First-principles data

pyrrole adsorbed on dried amorphous SiO2, with strained, exposed Si and 1.4 free OH per nm², 0.69 intact molecules per nm² / rev-vdW-DF2//r²SCAN+rVV10 (remark: the same calculation in r2SCAN+rVV10 missed its lab check; one small patch, and a learned potential made the glass; the surface is metastable, as it has a lower form) / E_ads (negative for stable adsorption) -0.84 eV